According to HSE06@PBE, PbZrBr6 (P312) has a calculated E_gap of 3.86 eV.
According to DFT-PBE, Y2Sc3AlN6 (Cm) (remark: doubtful: it includes the strain energy of another functional's geometry) has a ΔHf of -1.63 eV atom⁻¹.
According to SevenNet-l3i5 (machine-learned potential), a Pt-on-Au substitution in Mo6IrAu (Pm-3) (site fraction 1/4) has a substitution energy of -1.06 eV.
Experiment gives NbN (phase not stated) a band gap of 0 eV (a metal, no gap). According to DFT-PBE, niobium nitride (I4_1md) has a calculated E_gap of 0.32 eV.
At the DFT-PBE level, WTi3Se5TeS2 (P3m1) shows a density of states N(E) averaged over approximately EF ± 0.4 eV of 0.389 states/eV per atom.
According to DFT-PBEsol, a (010) thin film of Pd3P (around 7 Å in thickness) has a WF of 4.81 eV.
According to DFT-HSE06, the (11-20) surface plane of SrLi4CTe (R3m) (8.5 Å thick) (remark: doubtful: the cells may differ in a second way, such as a distortion that only some of them made, so their differences needn't come from the stated change) has a conduction band minimum below the vacuum level of 2.49 eV.
According to PBE0@PBE, the (010) surface of Ba2LaSbO6 (C2/m) (6.1 Å film) has an ionisation energy of 6.15 eV.
According to DFT-PBE, the (010) surface plane of HfVO4 (Pc) (4.9 Å thick) has a largest on-site spin moment of 0.915 μB.
At the DFT-PBE level, the (010) surface plane of TaVP2 (Imm2) (6.6 Å thick) shows a WF of 4.83 eV.
At the DFT-PBEsol level, AlIn (P4/mmm) (remark: doubtful: the k-mesh, or the interpolation on it, may be too coarse) shows an average nearest-neighbor distance ⟨dNN⟩ of 3.016 Å.
At the WC level, the (11-20) surface plane of CSi7 (P3m1) (7.3 Å thick) shows a surface energy of 0.93 J/m2.